Computed values

- orthorhombic CF5NOS (space group Pnma, #62): r²SCAN+rVV10 energy of formation -1.2 eV/atom
- orthorhombic barium titanate (BaTiO3) (space group Amm2, #38): hybrid DFT (HSE06) calculated band gap 3.6 eV; vs lab value: BaTiO3 (tetragonal perovskite): band gap 3.2 eV (approximate value)